We ran r²SCAN on the IrMn3 (0001) surface (P6_3/mmc) and found that its surface energy γ is 1.76 J m⁻².
We ran r2SCAN+U+rVV10 on the MnCs4Cl6 (01-11) surface (R-3c) and found that its surface energy γ is 0.30 J m⁻².
When the (111) surface of Ag(HF)(NO3) (P212121) is calculated with r²SCAN (remark: perhaps lowered by a distortion), the surface energy γ is 0.20 J m⁻².
When the Zr5Mg2O12 (10-4) surface (P-1) is calculated with r²SCAN, the surface energy γ is 1.15 J m⁻².
We ran r²SCAN on the alpha-Fe2O3 (01-12) surface and found that its surface energy γ is 1.24 J m⁻². Measurements on Fe2O3 (R-3c) find a mean surface energy of 1.357 J/m².
We ran r²SCAN on the Pd4NiSr (11-21) surface (P-6m2) and found that its surface energy γ is 1.33 J m⁻².
We ran GGA-PBEsol on the CrSi2 (110) surface (I4/mmm) (without spin polarization) and found that its surface energy γ is 2.30 J m⁻².
When the BiPt3IrHfSc3Sb3 (11-20) surface (R3m) is calculated with GGA-PBEsol, the surface energy γ is 1.71 J m⁻².
When the RbLiN2O6 (0001) surface (R-3) is calculated with r²SCAN, the surface energy γ is 0.18 J m⁻².
When the (0001) surface of SrSn2Sb2 (R-3m) is calculated with r2SCAN+rVV10, the surface energy γ is 0.35 J m⁻².
When the TcNb2 (110) surface (I4/mmm) is calculated with r²SCAN, the surface energy γ is 2.76 J m⁻².
We ran r²SCAN on the tetragonal Cr2B (110) surface (without spin polarization) and found that its surface energy γ is 4.12 J m⁻².
When the (211) surface of Cs3AgO (Pm-3m) is calculated with r²SCAN, the surface energy γ is 0.13 J m⁻².
We ran r²SCAN on the Sn4Ba3Ge2 (01-11) surface (P-3m1) and found that its surface energy γ is 0.63 J m⁻².
We ran r²SCAN on the Li2O (10-10) surface (P-3) and found that its surface energy γ is 0.55 J m⁻².
We ran r2SCAN+rVV10 on the GaHg2AgTe4 (102) surface (I-42m) and found that its surface energy γ is 0.34 J m⁻².
We ran r²SCAN on the Al3Ni2Mn (01-12) surface (P-3m1) and found that its surface energy γ is 1.59 J m⁻².
We ran r²SCAN on the (10-12) surface of La2MoO6 (P-3) and found that its surface energy γ is 0.66 J m⁻².
When the Nb4CaO6 (001) surface (P4/mmm) is calculated with r²SCAN, the surface energy γ is 1.09 J m⁻².
We ran r²SCAN on the MnZnO2 (111) surface (I-42d) (remark: may be polar) and found that its surface energy γ is 1.35 J m⁻².
When the (001) surface of V3O4 (I4/mmm) is calculated with r²SCAN, the surface energy γ is 1.37 J m⁻².
When the AlBe5Ni12Si6 (12-31) surface (P3) (without spin polarization) is calculated with r²SCAN, the surface energy γ is 2.19 J m⁻².
We ran GGA-PBEsol on the (001) surface of Ni6PtGa (P4/mmm) and found that its surface energy γ is 1.98 J m⁻².
We ran r²SCAN on the AuPd2Fe (100) surface (I4/mmm) and found that its surface energy γ is 1.66 J m⁻².
We ran r2SCAN+U on the AlNiO2 (100) surface (P2_1/m) and found that its surface energy γ is 1.05 J m⁻².
We ran r2SCAN+U on the CrF3 (11-20) surface (R-3c) and found that its surface energy γ is 1.16 J m⁻².
We ran r²SCAN on the VAl2O4 (001) surface (Imma) and found that its surface energy γ is 1.67 J m⁻².
When the CdK3CsAsP (11-20) surface (R3m) is calculated with r²SCAN, the surface energy γ is 0.26 J m⁻².
When the BeB2O4 (201) surface (Pna2_1) is calculated with r²SCAN (remark: may be polar), the surface energy γ is 1.61 J m⁻².
When the ZnMg3Sr2P4 (0001) surface (P3m1) is calculated with r²SCAN, the surface energy γ is 0.73 J m⁻².
When the Ca2SiO4 (312) surface (I-42d) is calculated with r²SCAN, the surface energy γ is 1.21 J m⁻².
When the Be4VNb3B4 (20-21) surface (P-6m2) is calculated with r²SCAN, the surface energy γ is 3.24 J m⁻².